DFT results

film of CaS (100) (Fm-3m) on InGaAs2 (100) (P-4m2) [zincblende (110)] by r2SCAN+rVV10 with HSE06 band edges -> band offset VBM(CaS) − VBM(InGaAs2) -1.88 eV, band offset CBM(CaS) − CBM(InGaAs2) 0.952 eV
Sc3P (space group Cmcm), (010) surface by DFT-PBEsol -> work function 3.7 eV
Sc/SiGe (110) Schottky contact by DFT-r2SCAN -> interfacial energy γ -2.76 J/m^2
In0.4375Ga0.5625P/ZnSe on GaAs(110) by HSE06 with spin–orbit coupling (remark: this method failed a lab check: barrier for electrons) -> band offset CBM(ZnSe) − CBM(In0.4375Ga0.5625P) -0.0903 eV
P63mc CdBr2(0001) [4H polytype] on Pnma SrGd2O4(001) by r2SCAN+rVV10 with HSE06 band edges (remark: 4f levels left out) -> band offset VBM(CdBr2) − VBM(SrGd2O4) -1.83 eV, band offset CBM(CdBr2) − CBM(SrGd2O4) -3.03 eV
SrTiO3 (110) (Pm-3m) with a ZnS (110) (F-43m) overlayer by r2SCAN+rVV10 -> work of separation 1.10 J/m^2, shortest nearest-neighbor distance across the interface 2.01 angstrom, potential step due to the interface dipole 1.58 eV
Au2Ca4O9 (space group P-3c1, #165) by DFT-r2SCAN -> net spin moment 0.0 μ_B/atom
CaMg2N2 (10-11) (P-3m1) with a CdS (11-20) (P63mc) overlayer by r2SCAN+rVV10 -> work of separation 0.676 J/m^2, shortest nearest-neighbor distance across the interface 2.30 angstrom, potential step due to the interface dipole 1.97 eV
CdF2 (111) (Fm-3m) with a Cr3C2 (001) (Pnma) overlayer by r2SCAN+rVV10 -> shortest nearest-neighbor distance across the interface 2.02 angstrom, potential step due to the interface dipole 0.182 eV
SnInPd (space group Fmmm, #69), (101) slab by DFT-r2SCAN -> work function 4.3 eV
InWTi2 (space group Fm-3m, #225) by DFT-r2SCAN -> net spin moment 0.0 μ_B/atom
I4/m Nb5Se4(100) on P63mc AlN(11-20) by r2SCAN+rVV10 with HSE06 band edges (remark: this method failed a lab check: a barrier's change between two metals on one substrate) -> n-type Schottky barrier 2.84 eV, p-type Schottky barrier 2.80 eV
Ti (10-10) (P63/mmc)/Ca4Bi2O (001) (I4/mmm) by r2SCAN+rVV10 with HSE06 band edges (remark: this method failed a lab check: a barrier's change between two metals on one substrate) -> n-type Schottky barrier 0.460 eV, p-type Schottky barrier 0.463 eV
ZnS (110) (F-43m) with a ZrAl3 (001) (I4/mmm) overlayer by r2SCAN+rVV10 -> shortest nearest-neighbor distance across the interface 2.53 angstrom, potential step due to the interface dipole -0.344 eV
In0.4375Ga0.5625As0.4375Sb0.5625/In0.125Al0.5Ga0.375As0.5Sb0.5 interface, (001) orientation, at the in-plane lattice constant of InAs by HSE06 with spin–orbit coupling -> band offset CBM(In0.125Al0.5Ga0.375As0.5Sb0.5) − CBM(In0.4375Ga0.5625As0.4375Sb0.5625) 0.556 eV, band offset VBM(In0.4375Ga0.5625As0.4375Sb0.5625) − VBM(In0.125Al0.5Ga0.375As0.5Sb0.5) 0.195 eV, calculated E_g(In0.4375Ga0.5625As0.4375Sb0.5625) 0.307 eV, calculated E_g(In0.125Al0.5Ga0.375As0.5Sb0.5) 1.06 eV
V2O5 (001) (P21/m) with an Ar (100) (Fm-3m) overlayer, lattice match 2 by r2SCAN+rVV10 -> work of separation 0.0827 J/m^2, shortest nearest-neighbor distance across the interface 3.37 angstrom, potential step due to the interface dipole -0.0639 eV
Zr5Si3O (space group P63/mcm) by DFT-r2SCAN -> mean atomic volume 17 Å³/atom
TaScB3 (space group Cmcm, #63) by DFT-r2SCAN -> modulus of elasticity in shear 222 GPa, Young's modulus 510 GPa
Cd/Si (110) Schottky contact by r2SCAN with HSE06 band edges -> n-type Schottky barrier 0.695 eV, p-type Schottky barrier 0.424 eV; vs expt.: Cd on Si: Schottky barrier for electrons 0.78 eV (n-type Si, electrochemically deposited polycrystalline metal, I-V)
Sm2O2Te (101) (I4/mmm) with a BaO (100) (Fm-3m) overlayer, lattice match 2 by r2SCAN+rVV10 -> work of separation 1.17 J/m^2, shortest nearest-neighbor distance across the interface 2.28 angstrom, potential step due to the interface dipole -0.656 eV
Ti4Ni2O (space group Fd-3m) by DFT-r2SCAN -> −ΔE for reaction with Mg(s) 0.00 eV per Mg atom, first-step mass gain due to Mg uptake 0.0 %
film of BaTiO3 (100) (P4mm) on SrSnO3 (010) (Pnma) by r2SCAN+rVV10 with HSE06 band edges -> band offset VBM(BaTiO3) − VBM(SrSnO3) 0.606 eV, band offset CBM(BaTiO3) − CBM(SrSnO3) 0.317 eV
Ta2N3F (space group C2/m, #12), partner: Cu(001) by r2SCAN+rVV10 -> work of adhesion to Cu(001) (r2SCAN+rVV10) 0.36 J/m^2, adhesion-to-cohesion ratio for contact with copper (001) at the r²SCAN-rVV10 level 0.09, r2SCAN+rVV10 interfacial energy with Cu(001) 2.21 J/m^2
Fm-3m CaS(100) on I-42d ZnGeAs2(100) by r2SCAN+rVV10 -> work of separation 0.654 J/m^2, shortest nearest-neighbor distance across the interface 2.47 angstrom, potential step due to the interface dipole -1.06 eV